DFT results

SnCu₂S₂Se (Imm2, orthorhombic) was studied in PET-OMAD-S (machine-learned potential), where its mean atomic volume equals 20 Å3/atom.
In2SbAs (P-4m2) was studied in DFT-PBEsol, where its mean atomic volume equals 31 Å3/atom.
Within DFT-r2SCAN, ZnW₂S₄ (Fd3̄m, cubic) is found to have a crystal density of 7.469 g/cm3, an average nearest-neighbor distance ⟨dNN⟩ of 2.313 Å, an a-axis lattice constant of 9.995 Å and a mean first-shell distance at the S site of 2.260 Å.
Within DFT-PBEsol, GaBiO₃ (Cm, monoclinic) is found to have an ε(0) of 52.
B2 ZnSc (Pm3̄m, cubic) was studied in PBEsol+SOC, where its density of states within about 0.4 eV of the Fermi energy equals 0.864 states/eV per atom.
dilead trioxide (Pb₂O₃) (P2₁/c, monoclinic) (uniaxial [100] strain of +3%) was studied in DFT-PBEsol, where its calculated direct gap Eg,dir equals 1.198 eV.
Within vdW-DF-cx, InCo₂Ge₂ (P3̄m1, trigonal) is found to have a mean atomic volume of 15 Å3/atom.
Within DFT-PBEsol, wurtzite boron monoarsenide (P6₃mc, hexagonal) (uniaxial [0001] strain of -3%) is found to have an energy relative to the unstrained structure of 15.22 meV per atom and a uniaxial normal stress (compression negative) of -12.11 GPa.
Within WC, CdKSbCl₆ (P312, trigonal) is found to have a calculated energy gap of 3.4 eV.
Ge₁₁C (P3m1, trigonal) was studied in MACE-MPA-0 (machine-learned potential), where its E_form equals 0.2 eV/atom.
Ni₄CdSc (F4̄3m, cubic) (uniaxial [001] strain of +1%) was studied in DFT-r2SCAN, where its mean atomic volume equals 13 Å3/atom.
Within r²SCAN+rVV10, TiSn₂Te₆ (C2/m, monoclinic) is found to have a calculated energy gap of 0.0 eV.
CuInSrS₃ (Cmcm, orthorhombic) was studied in PET-OMAD-S (machine-learned potential), where its mean atomic volume equals 20 Å3/atom.
Hf₃Se (Cmcm, orthorhombic) (at the lattice parameters of Ti₃Se) was studied in HSEsol, where its calculated energy gap equals 0.0 eV.
Measurements on unstrained SnTa3 (A15, Pm-3n) find a band gap of 0 eV (a metal, no gap). Within HSE12s, A15 SnTa₃ (biaxial ε∥ = -1.2%, (001) plane) is found to have a calculated energy gap of 0.0 eV.
Within DFT-r2SCAN, PbCu₂STeSe (P2₁, monoclinic) is found to have a lowest zone-center optical phonon frequency (negative if imaginary) of 22.52 cm^-1.
Ni₄Ca₂B₄ON (Cmmm, orthorhombic) was studied in DFT-PBEsol, where its E_form equals -0.9 eV/atom.
Within HISS, Zn₈SeTe₇ (P4̄2m, tetragonal) is found to have a calculated direct gap Eg,dir of 2.618 eV.
Within DFT-PBEsol, ZnCd₂BeS₄ (R3m, rhombohedral) is found to have a lowest zone-center optical phonon frequency (negative if imaginary) of 33.66 cm^-1, a mean electronic dielectric constant ε∞ of 6.094, a long-wavelength refractive index n∞ averaged over polarisation directions of 2.469 and an optical anisotropy Δn (ne − no) of 0.071.
HfTiN2O (I4mm) (-1.6% biaxial strain in the (110) plane) was studied in GLLB-SC, where its calculated direct gap Eg,dir equals 2.470 eV.
Mo2Pd5Ir (Amm2) (+3.38% shear strain between [100] and [001]) was studied in AM05, where its calculated energy gap equals 0.0 eV.
ZrTiBa₂O₆ (Amm2, orthorhombic) was studied in DFT-HSE06, where its mean atomic volume equals 14 Å3/atom.
WAl (P4/mmm) was studied in DFT-HSE06 (remark: without LO-TO splitting), where its ω_max(Γ) equals 343 cm^-1.
Within DFT (LDA), Heusler Ru₂TiSi is found to have a density of states within about 0.2 eV of the Fermi energy of 0.039 states/eV per atom.